Simulation summary

DFT-PBEsol gives orthorhombic Fe5Sn in Cmmm (remark: without LO-TO splitting) a maximum zone-center phonon frequency (no LO-TO splitting) of 316 cm^-1.

DFT (LDA) gives Cs4ZnAsP in R3m a hole effective mass mh* harmonically averaged over directions of 0.914 m_0, a ΔE_mix vs. R-3m Cs4ZnAs2 and R-3m Cs4ZnP2 of 0.697 meV/atom, a G_VRH of 6.68 GPa, a polycrystalline Young's modulus (Hill) of 17.74 GPa, a maximum zone-centre phonon frequency ω_max of the modelled cell of 404.9 cm^-1 and a VRH Poisson's ratio of 0.328.

MACE-MPA-0 (machine-learned potential) gives tetragonal LaPtSb in I41md a mean atomic volume of 26.3 Å³/atom.

PBEsol+DMFT gives tetragonal InRhSc4 in P4/mmm a largest local d moment surviving at long times in the paramagnet of 0.108 Bohr magnetons, a largest unscreened (instantaneous) d-shell local moment of 1.177 Bohr magnetons and a ratio of the quasiparticle effective mass to the band mass of 1.022.

vdW-DF-cx gives cubic Au2MgSn in Fm-3m a mean atomic volume of 19.3 Å³/atom.

DFT-PBEsol predicts that MgCdZn3Se5 in Imm2 (remark: doubtful) has a static dielectric constant of 9.9.

PET-MAD-S 1.6 (machine-learned potential) gives tetragonal C4Si3Zr in P-4m2 a lowest ω_opt(Γ) (< 0 if imaginary) of 157.1 cm^-1.

r²SCAN+SOC predicts that trigonal Bi2Mn2Sr in P-3m1 (on the lattice of CaMn2Bi2) has an electronic density of states near the Fermi level (within about 0.2 eV) of 0.339 states/eV per atom, a maximum site-projected spin moment of 4.394 Bohr magnetons and a maximum absolute local orbital moment of 0.033 Bohr magnetons.